NaSrAg4 (space group F-43m) was studied in linear response in PBEsol, where its electron-phonon coupling λ equals 0.26.
Within linear response in PBEsol, SrRh3Ga2 (space group P6/mmm, no. 191) is found to have an electron-phonon coupling λ of 0.67.
B2 ScRu was studied in linear response in PBEsol, where its electron-phonon coupling λ equals 0.41.
TiCu2Hg (space group Fm-3m, no. 225) was studied in linear response in r2SCAN, where its electron-phonon coupling λ equals 0.39.
LuWRe (space group Imma, no. 74) was studied in linear response in PBEsol, where its electron-phonon coupling λ equals 0.24.
Within linear response in PBEsol, PdTeSe (space group P213, no. 198) is found to have an electron-phonon coupling λ of 0.72.
LiPdH (space group P4/mmm) was studied in linear response in r2SCAN, where its electron-phonon coupling λ equals 0.25.
Within linear response in PBEsol, CaYSn6 (space group Fm-3m) is found to have an electron-phonon coupling λ of 0.73.
Within linear response in PBEsol, CaScAl4 (space group R-3m, no. 166) is found to have an electron-phonon coupling λ of 0.32.
Y2P (space group R-3m, no. 166) was studied in linear response in r2SCAN, where its electron-phonon coupling λ equals 0.34.
Within linear response in PBEsol, BaGe (barium monogermanide) (space group Cmcm, no. 63) is found to have an electron-phonon coupling λ of 0.23.
B2 MgAu was studied in linear response in PBEsol, where its electron-phonon coupling λ equals 0.37.